CF/a-HfO₂ with 6.7 surface OH groups per nm², intact molecule, surface coverage 0.84 nm^-2
functional: r2SCAN+rVV10
remark: one small patch, and a learned potential made the glass; at best metastable, as a reacted form is lower in r2SCAN+rVV10; a bond of the surface opens
shortest bond from adsorbate C to surface Hf: 2.32 Å
shortest bond from adsorbate C to surface O: 1.33 Å
shortest hydrogen bond (O-H···F, from the surface's H to the acceptor): 1.95 Å
largest change in C-F bond length on adsorption: 0.121 Å